monoclinic hafnium dioxide (space group P2₁/c), Sn replacing Hf, charge +1, spin 1/2, about C1 symmetry, nucleus: O with 1 Sn at 2.16 Å and 2 Hf at 2.17 to 2.24 Å, with the most spin; HSE06; oxygen-17 hyperfine interaction tensor eigenvalue closest to zero: 70.2 MHz; intermediate-magnitude principal value of the ¹⁷O hyperfine tensor: 72.3 MHz; principal component of A(¹⁷O) with the largest absolute value: -284 MHz; core-polarization contribution to the ¹⁷O isotropic hyperfine coupling constant: 101 MHz
α-quartz silicon dioxide (space group P3₂21), Cu–C defect pair (Cuᵢ–C_Si), charge 0, spin 1/2, about C2 symmetry, nucleus: O with 2 Si at 1.62 to 1.63 Å, 4.26 Å from the atom with the most spin, mean of 2 alike; HSE06; oxygen-17 hyperfine interaction tensor eigenvalue closest to zero: -0.43 MHz; intermediate-magnitude principal value of the ¹⁷O hyperfine tensor: -0.49 MHz; principal component of A(¹⁷O) with the largest absolute value: -3.34 MHz; core-polarization contribution to the ¹⁷O isotropic hyperfine coupling constant: 0.66 MHz
wurtzite zinc(II) oxide, C replacing O, charge 0, spin 1, about C1 symmetry, nucleus: O with 4 Zn at 1.97 to 2.00 Å, 3.18 Å from the atom with the most spin, mean of 2 alike; HSE06; oxygen-17 hyperfine interaction tensor eigenvalue closest to zero: -6.97 MHz; intermediate-magnitude principal value of the ¹⁷O hyperfine tensor: -7.10 MHz; principal component of A(¹⁷O) with the largest absolute value: -17.6 MHz; core-polarization contribution to the ¹⁷O isotropic hyperfine coupling constant: 2.85 MHz
rutile stannic oxide (space group P4₂/mnm), N replacing O, charge 0, spin 1/2, about C2v symmetry, nucleus: O with 3 Sn at 2.06 to 2.07 Å, 2.93 Å from the atom with the most spin, mean of 4 alike, the lower in isotropic coupling's size of 2 such; HSE06; oxygen-17 hyperfine interaction tensor eigenvalue closest to zero: 1.24 MHz; intermediate-magnitude principal value of the ¹⁷O hyperfine tensor: 1.57 MHz; principal component of A(¹⁷O) with the largest absolute value: -3.24 MHz; core-polarization contribution to the ¹⁷O isotropic hyperfine coupling constant: 0.86 MHz
ordered Hf₀.₅Zr₀.₅O₂ (space group Pc), vacancy–Al defect pair (V_O–Al_Zr), polar orthorhombic phase, Hf and Zr in alternate (001) planes, charge +2, spin 1/2, on the O site with 2 Hf and 2 Zr at a mean 2.19 Å, about C1 symmetry, nucleus: O with 1 Al at 1.95 Å, 1 Hf at 2.34 Å and 1 Zr at 2.51 Å, with the most spin; HSE06; oxygen-17 hyperfine interaction tensor eigenvalue closest to zero: 70.2 MHz; intermediate-magnitude principal value of the ¹⁷O hyperfine tensor: 70.9 MHz; principal component of A(¹⁷O) with the largest absolute value: -288 MHz; core-polarization contribution to the ¹⁷O isotropic hyperfine coupling constant: 103 MHz
alpha-aluminium oxide, O–O defect pair (Oᵢ–Oᵢ), charge +1, spin 1/2, about C1 symmetry, nucleus: O with 1 O at 1.33 Å and 1 Al at 1.77 Å, part of the defect and with the most spin; HSE06; oxygen-17 hyperfine interaction tensor eigenvalue closest to zero: 55.3 MHz; intermediate-magnitude principal value of the ¹⁷O hyperfine tensor: 56.8 MHz; principal component of A(¹⁷O) with the largest absolute value: -250 MHz; core-polarization contribution to the ¹⁷O isotropic hyperfine coupling constant: 85.2 MHz
β-silicon nitride, vacancy–O defect pair (V_N–O_N), charge -1, spin 1/2, on the N site with 3 Si at a mean 1.73 Å and the N site with 3 Si at a mean 1.74 Å, about Cs symmetry, nucleus: O with 2 Si at 1.64 to 1.65 Å, part of the defect, 2.77 Å from the atom with the most spin; HSE06; oxygen-17 hyperfine interaction tensor eigenvalue closest to zero: -21.1 MHz; intermediate-magnitude principal value of the ¹⁷O hyperfine tensor: -21.2 MHz; principal component of A(¹⁷O) with the largest absolute value: -27.3 MHz; core-polarization contribution to the ¹⁷O isotropic hyperfine coupling constant: 1.15 MHz
rutile (titania), H–H defect pair (Hᵢ–Hᵢ), charge +1, spin 1/2, about C1 symmetry, nucleus: O with 3 Ti at 1.89 to 2.04 Å, 2.04 Å from the atom with the most spin; HSE06 (remark: this charge is never the stable one); oxygen-17 hyperfine interaction tensor eigenvalue closest to zero: 0.82 MHz; intermediate-magnitude principal value of the ¹⁷O hyperfine tensor: 7.26 MHz; principal component of A(¹⁷O) with the largest absolute value: 8.68 MHz; core-polarization contribution to the ¹⁷O isotropic hyperfine coupling constant: -1.14 MHz